Calculated properties

Formula; Symmetry; System; Functional; Remark; Result
F on O's site in amorphous In-Zn oxide (In:Zn = 1:1); -; at an O site originally bonded to Zn at 1.96 Å, In at 2.02 Å, In at 2.14 Å; HSE06 (relaxed in HSE06); "a learned potential made the glass; not checked against measurements; one site in one model"; Fermi level, counted upwards from the conduction band minimum, at which the ion takes two electrons and parts into a neutral O vacancy and a distant ion (charge +1) 0.78 eV
wurtzite AlN; P63mc; Na on Al's site, charge -1, spin 1/2, about Cs symmetry, nucleus: N with 3 Al at 1.88 to 1.91 Å and 1 Na at 2.22 Å, with the most spin; DD-PBE0 on HSE06 geometries; -; "isotropic hyperfine parameter A_iso of ¹⁴N 20.3 MHz; dipolar hyperfine coupling T of ¹⁴N (A∥ = A_iso + 2T) 36.0 MHz; C_Q(¹⁴N) 5.30 MHz; spin density integrated over the atom's Voronoi cell 0.762 electrons"
monoclinic HfO2; P21/c; C on O's site next to Lu on Hf's site, charge +2, spin 1/2, on the O site with 3 Hf at a mean 2.08 Å, about C1 symmetry, nucleus: O with 1 C at 1.41 Å and 3 Hf at 2.22 to 2.53 Å, 1.41 Å from the atom with the most spin; PBEsol on HSE06 geometries; -; "¹⁷O hyperfine coupling (A_xx + A_yy + A_zz)/3 -3.47 MHz; ¹⁷O dipolar hyperfine coupling T (A∥ = a_iso + 2T) -14.0 MHz; ¹⁷O quadrupolar coupling constant C_Q -7.14 MHz; spin density integrated over the atom's Voronoi cell 0.092 electrons"
Si3Ge (space group P-4m2) in which B replaces 1.04% of the Si atoms (3.8×10²⁰ cm⁻³); -; ordered alloy, periodic array of neutral dopants, site beside 4 Si, at the undoped r2SCAN lattice, site symmetry -42m, no spin-orbit coupling; TASK on r2SCAN geometries; "the same calculation in HSE06 missed its lab check; another form is close in energy, and other methods may prefer it"; "optical m* for p-type carriers 0.296 mₑ; bare free-carrier plasmon energy 1.32 eV"
fluorinated (010)-oriented beta-phase Ga2O3, fluorine areal density 11.6×10¹⁴ cm⁻²; -; ligand transfer F* + SOCl2 → Cl* + SOFCl, which hands Cl to a top Ga atom (originally bonded to 3 F and 2 O), 1.37 nm² cell; ωB97M-V//r2SCAN+rVV10; "not checked against measurements; the surface is metastable, as it has a lower form"; "E_ads before reaction (negative = bound) -1.18 eV; E_rxn, isolated reactants to isolated products -0.40 eV; reaction energy before product desorption, relative to the separated reactants -0.93 eV; ΔE_des of the gaseous product 0.54 eV; ΔE (separated reactants → separated products, most stable surface structure found) -0.54 eV"
Co(CO)4(ads) → Co(CO)3(ads) + CO(ads) on the Si-terminated (111) surface of CoSi2 at a CH3 precoverage of 5.4 nm⁻²; -; 1.12 nm² cell; harmonic transition-state theory on r2SCAN+rVV10//rev-vdW-DF2; "the same calculation in rev-vdW-DF2 missed its lab check on clean surfaces' barriers; the surface itself rearranges; any barrier to entering the layer is left out; only an estimate, as no saddle converged; may be too fast, as any rise to the separated fragments isn't counted"; log10(reaction probability per collision from the gas) at 300 °C, site blocking by the layer ignored 0.0
amorphous indium-gallium oxide (2:1 In:Ga); -; "Ga atom (neighbours O at 1.86, 1.88, 1.91, 1.96 and 2.04 Å; nearest metal In at 2.99 Å; 1.99 Å from the defect) at an O vacancy (charge +2; the missing O was bonded to 2 In and 1 Ga; nearest metals Ga at 2.0 Å, In at 2.0 Å, In at 2.5 Å, In at 3.4 Å and In at 3.4 Å)"; LAK ΔSCF on r2SCAN geometries; "not checked against measurements; a learned potential made the glass; without the cell's charged background, about 0.2 eV higher per unit of positive charge"; Ga 2p binding energy relative to the average for gallium in the defect-free film -0.03 eV
a-In–Ga–Zn–O with cation ratio In:Ga:Zn = 1:2:1; -; "Ga atom (bonded to 4 O; 3.07 Å from the defect) at an O vacancy (charge 0; the missing O was bonded to 1 In and 2 Ga; nearest metals Ga at 1.6 Å, Ga at 1.6 Å, In at 2.9 Å, Ga at 3.1 Å and Zn at 3.1 Å)"; DFT-r2SCAN; "such values missed their lab check; a learned potential made the glass"; "⁷¹Ga C_Q 17.0 MHz; asymmetry parameter η of the electric field gradient tensor 0.89"
reaction TiO(CH3CH(CH3)O)3* → Ti(CH3CH(CH3)O)3* + O* on N/Ti-terminated TiN(100); -; -; RPBE//rev-vdW-DF2; this method puts whole depositions too far uphill; energy change of the surface reaction, each species adsorbed on its own 1.11 eV
bare Ag(111) surface; -; ordered monolayer of the phosphonic acid C10H6F17O3P (R-PO(OH)2 → RPO3* + H2, R = 1H,1H,2H,2H-perfluorodecyl), 3.47 molecules per nm², 1 per cell; rev-vdW-DF2; not checked against measurements; "energy of reaction per attached molecule starting from the unfunctionalised substrate and the gas (negative if downhill) -0.54 eV; monolayer formation energy per unit area from the uncoated surface and the gas (negative if favourable) -1.9 eV/nm²; bare-surface work function Φ_0 4.76 eV"
gaseous Mn(iPr-amd)2; -; name: bis(N,N'-diisopropylacetamidinato)manganese; binary-encounter-Bethe (BEB) theory on G0W0 levels//ωB97X-D3(BJ); not checked against measurements; "k_ion (Maxwellian electrons, k_BT = 2 eV) 2.2e-15 m³/s; k_ion (Maxwellian electrons, k_BT = 3 eV) 1.4e-14 m³/s; k_ion (Maxwellian electrons, k_BT = 5 eV) 8.4e-14 m³/s; k_ion (Maxwellian electrons, k_BT = 10 eV) 4.2e-13 m³/s"
Mg_Cu at the θ-CuAl2(001) (Al-terminated)/bilayer-graphene coincidence interface; -; one solute atom per 1.08 nm², matched at 3:20 surface cells, rotated by 15°, graphene strained by 3.5% and -0.4%; r2SCAN+rVV10; "the same calculation in r2SCAN missed its lab check; an idealized interface, with no sites tried inside the graphene; a lower, rearranged form isn't counted; may depend strongly on the coverage; a lower, rearranged form on a fracture surface isn't counted"; "Δ(2γ_int) per solute atom in the Rice-Wang model, solute on the CuAl2 fracture surface (negative = embrittling) -0.07 eV; change in ideal work of separation per unit area on solute segregation, solute remaining on the CuAl2 surface -0.01 J/m²"
a shorted capacitor of wurtzite Ga0.67Sc0.33N (0001) between V-ended VN(111) electrodes; -; 8 cation planes thick, ordered alloy with zigzag chains of the rarer cation, rock-salt VN strained to fit the film, single domain, planes counted from the interface that the polarization points away from; r2SCAN+rVV10; "not checked against measurements; an interface reacted"; "LDOS at E_F (cation plane 1) 0.084 per eV per cation; LDOS at E_F (cation plane 2) 0.021 per eV per cation; LDOS at E_F (cation plane 3) 0.0024 per eV per cation; LDOS at E_F (cation plane 4) 0.00076 per eV per cation; LDOS at E_F (cation plane 5) 0.0016 per eV per cation; LDOS at E_F (cation plane 6) 0.017 per eV per cation"
hydrogenated silicon-rich silicon nitride (SRN, a-SiN:H, H atomic fraction 13%) represented by Si52N56H16; -; reaction Si-N + HBr → Si-Br + H-N of one molecule with one Si-N bond, at one 1.78 Å bond picked for a low transition state, with the attacked Si bonded to 3 N and 1 Si, and the leaving N to 3 Si at angles of 103° and 113° to the bond; r2SCAN+rVV10; "the glass is a bond-switching model; the attacked bond doesn't fully break"; "ZPE correction to the TS energy (relative to the gas-phase molecule and the empty glass) -0.01 eV; reaction-energy zero-point correction ΔZPE (free gas and pristine glass as reference) 0.15 eV"
amorphous indium-zinc oxide (1:2 In:Zn); -; "Zn atom (bonded to 5 O; 3.22 Å from the defect) at an O vacancy (charge 0; the missing O was bonded to 2 In and 2 Zn; nearest metals In at 1.7 Å, Zn at 2.1 Å, Zn at 2.4 Å, In at 2.6 Å and Zn at 3.2 Å)"; DFT-r2SCAN; "such values missed their lab check; a learned potential made the glass; it may ionize in a larger cell"; "nuclear quadrupole coupling constant C_Q of ⁶⁷Zn 29.6 MHz; asymmetry parameter η of the electric field gradient tensor 0.06"
AsGa; F-43m, No. 216; S replacing As at the Ga-core Frank partial of vacancy type, Burgers vector 1/3⟨111⟩, line along ⟨110⟩, fault plane (111), lowest core structure found, one defect per 16.0 Å of line; DFT-r2SCAN; -; "shortest bond length of S at the dislocation core in the +1 charge state 2.40 Å; Loewdin partial charge of the sulfur atom at the dislocation core, for overall defect charge +1 -0.08 e; distance of the lowest-energy site from the dislocation core centre, charge state +1 3.7 Å; excess Voronoi volume of its most stable site in the clean dislocation core, for charge state +1 -5.3 %"
t-phase Hf0.5Zr0.5O2 (P42/nmc) doped with 6.25% Sc (cation-site basis) and 3.12% Cl (anion-site basis); -; stress-free, one quasi-random Hf15Zr15Sc2O62Cl2 cell; r2SCAN+rVV10; "not checked against measurements; the tetragonal cell is distorted, and is tetragonal only on average"; average ion-clamped dielectric constant ε_∞ 4.89
HfZrO4; Pc; Sc on Hf's site next to a vacancy of O, on the O site with 2 Hf + 2 Zr neighbours at a mean 2.19 Å, net spin 1 μB at charge -2 and 0 μB at charge -3, in a metastable form at charge -3; DFT-r2SCAN; "the pair isn't bound at some charges; one charge would lose its carrier to a band; the host also self-traps holes; such energies were too low in their lab check"; photon energy of vertical emission on hole capture at charge -3, if radiative 4.08 eV
insertion reaction SiH3N(CH3)2 + SiHCl → CH3N(CH3)SiH2SiH2Cl in the gas phase; -; -; ωB97X-D3(BJ); -; "Hirshfeld charge on the less positive Si at the reaction site in the product 0.22 e; Hirshfeld charge on the more positive Si at the reaction site in the product 0.27 e"
cubic diamond (C); -; sulfur-aluminum pair (S_C–Al_C), charge 0, spin 1/2, about Cs symmetry, nucleus: Al with 6 C at 1.74 to 2.33 Å and 1 S at 2.01 Å, part of the defect, 2.01 Å from the atom with the most spin; r2SCAN on HSE06 geometries; -; "²⁷Al C_Q 28.9 MHz; spin density integrated over the atom's Voronoi cell 0.002 electrons"
fully strained Si0.5Ge0.5 on Si(001); -; "Si atom (bonded to 3 Si at 2.35 to 2.39 Å; 2.1 Å from the defect's centre; 0.7 Å into the Si0.5Ge0.5 from the interface) at a Si vacancy (charge -1; spin moment 1 μB; 2.1 Å into the Si0.5Ge0.5 from the interface) in a stack"; r2SCAN ΔSCF on HSE06 geometries; "atoms' shifts narrowly missed their lab check; one small model of the interface; the mean of any spin-split line; includes a move of the unpaired electrons, which photoemission may not show; the frozen core made Si's shifts 12% too large in test molecules"; Si 2p core-level shift relative to the mean binding energy inside defect-free Si0.5Ge0.5 -0.87 eV
amorphous indium-zinc oxide (5:1 In:Zn); -; O atom (bonded to 3 In at 2.09 to 2.10 Å), defect-free, quenched sample 3; DFT-r2SCAN; "such values missed their lab check; a learned potential made the glass"; "¹⁷O quadrupole coupling C_Q (eQV_zz/h) 5.08 MHz; asymmetry parameter η of the electric field gradient tensor 0.49"
a-In–Ga–Zn–O with cation ratio In:Ga:Zn = 4:1:1; -; "H atom (neighbours In at 1.85 Å (which has 5 O), In at 2.19 Å (5 O); nearest O at 2.61 and 2.73 Å) at an O vacancy holding one H (charge +1; as H on metal; the missing O was bonded to 3 In; nearest metals In at 2.1 Å, In at 2.3 Å, In at 2.5 Å, In at 3.1 Å and In at 3.2 Å)"; LAK on r2SCAN geometries; "such values missed their lab check, which had only other elements; a learned potential made the glass"; "nuclear quadrupole coupling constant C_Q of ²H 0.040 MHz; asymmetry parameter η of the electric field gradient tensor 0.45"
bond scission in HCN* yielding CH* + N* on Si-terminated TaSi2(10-12) after adsorption of an additional 7.9 Si atoms nm⁻²; -; 1.53 nm² cell; r2SCAN+rVV10//rev-vdW-DF2; "the same calculation in rev-vdW-DF2 missed its lab check on clean surfaces' barriers; the surface itself rearranges"; reverse barrier height, E_b,rev, from products at infinite separation on the surface 2.11 eV